[r2SCAN+U] trigonal Mg2Mn2Ta2O9 (space group P-3c1): B/G = 2.33, speed of longitudinal sound waves = 6.24 km s⁻¹, transverse sound velocity = 3.26 km s⁻¹, mean sound velocity v_m = 3.64 km s⁻¹, T_Debye = 484 K, minimum lattice thermal conductivity = 1.4 W/m·K
[r2SCAN] cubic BaZn3Sn4O12 (space group Im-3): B/G = 2.21, speed of longitudinal sound waves = 6.56 km s⁻¹, transverse sound velocity = 3.49 km s⁻¹, mean sound velocity v_m = 3.90 km s⁻¹, T_Debye = 509 K, minimum lattice thermal conductivity = 1.5 W/m·K
[r2SCAN+rVV10] In2S3 (space group Cc): B/G = 1.99, speed of longitudinal sound waves = 3.41 km s⁻¹, transverse sound velocity = 1.87 km s⁻¹, mean sound velocity v_m = 2.09 km s⁻¹, T_Debye = 210 K, minimum lattice thermal conductivity = 0.45 W/m·K
[r2SCAN] monoclinic Cu8Zn3 (space group C2/m) (remark: metallic, and in good metals electrons carry most of the heat): B/G = 2.97, speed of longitudinal sound waves = 4.90 km s⁻¹, transverse sound velocity = 2.36 km s⁻¹, mean sound velocity v_m = 2.65 km s⁻¹, T_Debye = 345 K, minimum lattice thermal conductivity = 1.0 W/m·K
[r2SCAN] orthorhombic Y2NiPtGa4 (space group Amm2) (remark: metallic, and in good metals electrons carry most of the heat): B/G = 1.92, speed of longitudinal sound waves = 4.69 km s⁻¹, transverse sound velocity = 2.60 km s⁻¹, mean sound velocity v_m = 2.90 km s⁻¹, T_Debye = 331 K, minimum lattice thermal conductivity = 0.81 W/m·K
[r2SCAN] tetragonal Ba5Ga2Bi (space group I4/mcm) (remark: metallic, and in good metals electrons carry most of the heat): B/G = 1.68, speed of longitudinal sound waves = 2.79 km s⁻¹, transverse sound velocity = 1.61 km s⁻¹, mean sound velocity v_m = 1.78 km s⁻¹, T_Debye = 153 K, minimum lattice thermal conductivity = 0.28 W/m·K
[r2SCAN] ZrTi2Rh (space group P4/mmm) (remark: metallic, and in good metals electrons carry most of the heat): B/G = 3.03, speed of longitudinal sound waves = 5.26 km s⁻¹, transverse sound velocity = 2.52 km s⁻¹, mean sound velocity v_m = 2.83 km s⁻¹, T_Debye = 327 K, minimum lattice thermal conductivity = 0.86 W/m·K
[r2SCAN+rVV10] monoclinic PtIrSe4 (space group P2/m) (remark: metallic, and in good metals electrons carry most of the heat): B/G = 1.86, speed of longitudinal sound waves = 3.52 km s⁻¹, transverse sound velocity = 1.97 km s⁻¹, mean sound velocity v_m = 2.19 km s⁻¹, T_Debye = 240 K, minimum lattice thermal conductivity = 0.56 W/m·K